Calculated properties

compound & symmetry & case & functional & remark & substitution energy [eV] \\
\hline
Ba3SiO5 & P-43m & Bi substituting for Si, 1 in 4 & MACE-MPA-0 (machine-learned potential) & - & 6.90 \\
RuAl6 & Cmcm & Fe substituting for Ru, 1 in 4 & LDA & doubtful: it includes the strain energy of another functional's geometry & 0.63 \\
cubic Laves phase NbCo$_{2}$ & - & Sb substituting for Nb (SbNb), 1 out of 8 & PBEsol & doubtful: the cells may be in different spin or electronic states, so their differences needn't come from the stated change & 0.52 \\
Si$_{4}$CGe$_{3}$ & P$\bar{4}$m2 & P substituting for Ge (PGe) (site 1 of 2), 1 out of 12 & BEEF-vdW & doubtful: it includes the strain energy of another functional's geometry & -0.37 \\
CaNi4O8 & R-3m & Cu substituting for Ni (site 1 of 2), 1 in 8 & PBEsol & doubtful & 0.93 \\
MnCo$_{2}$Al intermetallic & Fm$\bar{3}$m & Au substituting for Co (AuCo), 1 out of 16 & N12 & doubtful: it includes the strain energy of another functional's geometry & 1.13 \\
Ti3NiS6 & P-31c & Sn substituting for Ni, 1 in 4 & r2SCAN & - & 0.27 \\
Mo6GaSi & Pm-3 & In substituting for Si, 1 in 4 & rev-vdW-DF2 & doubtful: it includes the strain energy of another functional's geometry & 2.03 \\
calcium bismuth antimonide Ca$_{4}$Bi$_{2}$Sb & I$\bar{4}$2d & In substituting for Bi (InBi), 1 out of 8 & HSE06 & - & 0.28 \\
strontium orthostannate & Cmce & Cu substituting for Sn (CuSn), 1 out of 4 & PBEsol & - & 5.05 \\
Hf2GaC & P63/mmc & In substituting for Ga, 1 in 8 & N12 & doubtful: it includes the strain energy of another functional's geometry & 0.45 \\
SrPt$_{2}$GaAl intermetallic & I$\bar{4}$m2 & Pd substituting for Pt (PdPt), 1 out of 10 & r2SCAN+SOC & doubtful: it includes the strain energy of another functional's geometry & 0.59 \\
Cu$_{4}$ZnSn intermetallic & F$\bar{4}$3m & Ga substituting for Sn (GaSn), 1 out of 4 & HSE06 & doubtful & 0.35 \\
delafossite LaCuO$_{2}$ & R$\bar{3}$m & W substituting for La (WLa), 1 out of 8 & SOGGA & doubtful: it includes the strain energy of another functional's geometry & 7.47 \\
A15 V$_{3}$Pd & - & Sn substituting for vanadium (Sn$_{V}$), 1 out of 24 & WC & doubtful: it includes the strain energy of another functional's geometry & 0.14 \\
Sc5Ge3 & P63/mcm & Na substituting for Sc (15-fold site), 1 in 20 & HSE06 & - & 2.03 \\
Sc$_{2}$Rh$_{3}$Sn$_{2}$ intermetallic & R3m & Bi substituting for Sn (BiSn) (11-fold site), 1 out of 8 & PET-OMat-S (machine-learned potential) & - & 0.51 \\
indium gallium aluminum antimonide InGaAlSb$_{3}$ & Pm & Pb substituting for Al (PbAl) (site 2 of 2), 1 out of 4 & AM05 & doubtful: it includes the strain energy of another functional's geometry & 0.78 \\
LaPdPb intermetallic & P31m & Sn substituting for Pb (SnPb), 1 out of 9 & HSE06 & doubtful: it includes the strain energy of another functional's geometry & -0.43 \\
Mg$_{2}$LaAg intermetallic & F$\bar{4}$3m & Y substituting for La (YLa), 1 out of 8 & SOGGA & - & 0.07 \\
Sc$_{2}$GeS & R$\bar{3}$m & As substituting for S (AsS), 1 out of 7 & HSE06 & doubtful & 1.33 \\
scandium indium aluminum nitride Sc$_{3}$InAl$_{3}$N$_{7}$ & Cm & Pb substituting for Sc (PbSc) (site 3 of 3), 1 out of 9 & PBEsol & - & 7.74 \\
Be2SSe & P-4m2 & P substituting for S, 1 in 16 & LDA & doubtful: it includes the strain energy of another functional's geometry & 3.17 \\
FeB-type titanium monosilicide & - & Cd substituting for Si (CdSi), 1 out of 16 & r2SCAN+SOC & doubtful: it includes the strain energy of another functional's geometry & 2.65 \\
monoclinic barium bismuthate & C2/m & Ag substituting for Bi (AgBi) (site 1 of 2), 1 out of 6 & HSE06 & doubtful: it includes the strain energy of another functional's geometry & 3.13 \\
La2PtPd3Al4 & P-4m2 & Ga substituting for Al (site 2 of 3), 1 in 16 & r2SCAN+rVV10 & - & 0.05 \\
tantalum iridium silicide TaIrSi & Pnma & Hf substituting for Ta (HfTa), 1 out of 8 & r2SCAN & - & -0.84 \\
indium tin telluride In$_{2}$SnTe & I$\bar{4}$2d & Ge substituting for Sn (GeSn), 1 out of 8 & PBEsol & - & 0.05 \\
ZrTa$_{3}$Nb$_{4}$ intermetallic & P4/mmm & Hf substituting for Zr (HfZr), 1 out of 4 & PBEsol & - & -0.04 \\
D019 Ti$_{3}$In & P6$_{3}$/mmc & Bi substituting for In (BiIn), 1 out of 6 & TM & doubtful: it includes the strain energy of another functional's geometry & -0.09 \\
V$_{6}$IrNi intermetallic & Pm$\bar{3}$ & Cu substituting for Ir (Cu$_{Ir}$), 1 out of 4 & HSE06 & - & 3.05 \\
Sr3Mg2 & P4/mbm & Ba substituting for Sr (4-fold site), 1 in 18 & r2SCAN & - & 0.05 \\